First-principles data

magnesium oxide, B–vacancy defect pair (BMg–VMg), charge 0, spin 1/2, about Cs symmetry, nucleus: B with 3 O at 1.39 to 1.45 Å and 2 Mg at 2.40 Å, part of the defect, 3.34 Å from the atom with the most spin by HSE06 (remark: HSE06, which gave the structure, may spread the hole too far; in a test radical the isotropic part was over 25% off the all-electron value) => A(¹¹B) principal value (smallest in magnitude) 0.30 MHz, ¹¹B principal hyperfine component A2 (intermediate in magnitude) -1.23 MHz, boron-11 HFC principal value (largest in magnitude) -1.57 MHz, part of the ¹¹B hyperfine constant a_iso due to core-electron spin polarization 0.07 MHz
hafnon (hafnium silicate), B–P defect pair (BSi–PSi), charge +1, spin 1/2, about Cs symmetry, nucleus: B with 4 O at 1.45 to 1.62 Å, part of the defect, 1.62 Å from the atom with the most spin by HSE06 (remark: in a test radical the isotropic part was over 25% off the all-electron value) => A(¹¹B) principal value (smallest in magnitude) -7.96 MHz, ¹¹B principal hyperfine component A2 (intermediate in magnitude) -16.4 MHz, boron-11 HFC principal value (largest in magnitude) -17.1 MHz, part of the ¹¹B hyperfine constant a_iso due to core-electron spin polarization 1.63 MHz
h-BN [P63/mmc], O on N's site next to interstitial H, at the measured lattice, charge +1, spin 1/2, about Cs symmetry, nucleus: B with 3 N at 1.44 to 1.46 Å, 2.98 Å from the atom with the most spin, mean of 2 alike by HSE06 (remark: in a test radical the isotropic part was over 25% off the all-electron value) => A(¹¹B) principal value (smallest in magnitude) -2.97 MHz, ¹¹B principal hyperfine component A2 (intermediate in magnitude) -5.16 MHz, boron-11 HFC principal value (largest in magnitude) -6.11 MHz, part of the ¹¹B hyperfine constant a_iso due to core-electron spin polarization 0.27 MHz